Computed values

At the GAM level, orthorhombic AlHBr (space group #71) (cell parameters taken from TlHBr) shows a calculated Eg^dir of 2.192 eV.